* RhPS (P213), on the lattice of RhPSe: HSE06 calculated electronic band gap 1.99 eV
* Zn3Cd2S4Se (R3m, No. 160): Stillinger-Weber (force field) atomic volume 22.3 A^3/atom